Formula, Space group, Case, Functional, Remark, Result
4H-silicon carbide, "P63mc, #186", "Fe(Si) defect, 4H polytype, charge 0, spin 2, on the hexagonal site of Si, about Cs symmetry, nucleus: C with 3 Si at 1.86 Å and 1 Fe at 1.98 Å, 1.98 Å from the atom with the most spin", DD-PBE0 on HSE06 geometries, -, A_iso(¹³C) 7.21 MHz; anisotropic ¹³C HFC A_aniso (A∥ = A_iso + 2A_aniso) 3.84 MHz; Voronoi spin population of the atom 0.165 electrons
carbon, "Fd-3m, #227", "C(i)-C(i), charge +1, spin 1/2, about C2h symmetry, nucleus: C with 4 C at 1.41 to 1.60 Å, 1.98 Å from the atom with the most spin, mean of 2 alike", DFT-HSE06, -, A_iso(¹³C) 33.4 MHz; anisotropic ¹³C HFC A_aniso (A∥ = A_iso + 2A_aniso) 2.62 MHz; Voronoi spin population of the atom 0.021 electrons; s contribution to the site's PAW-sphere spin magnetisation 0.005 electrons; p-orbital spin population in the atom's PAW sphere 0.010 electrons
alpha-quartz silicon dioxide, "P3221, #154", "C(O)-H(i), charge 0, spin 1/2, about C1 symmetry, nucleus: C with 1 H at 1.08 Å and 2 Si at 1.80 Å, part of the defect and with the most spin", PBEsol on HSE06 geometries, -, A_iso(¹³C) 50.8 MHz; anisotropic ¹³C HFC A_aniso (A∥ = A_iso + 2A_aniso) 69.1 MHz; Voronoi spin population of the atom 0.748 electrons
monoclinic gallium(III) oxide, -, "C(i) defect, charge +3, spin 1/2, about Cs symmetry, nucleus: C with 3 O at 1.35 to 1.37 Å, part of the defect and with the most spin", PBEsol on HSE06 geometries, this charge is never the stable one, A_iso(¹³C) 273 MHz; anisotropic ¹³C HFC A_aniso (A∥ = A_iso + 2A_aniso) 52.0 MHz; Voronoi spin population of the atom 0.477 electrons
silicon, -, "C(i) defect, charge -1, spin 1/2, about Cs symmetry, nucleus: C with 3 Si at 1.76 to 1.81 Å, part of the defect, 1.76 Å from the atom with the most spin", DFT-HSE06, "rough, as it's sensitive to the k-mesh", A_iso(¹³C) 4.78 MHz; anisotropic ¹³C HFC A_aniso (A∥ = A_iso + 2A_aniso) 2.00 MHz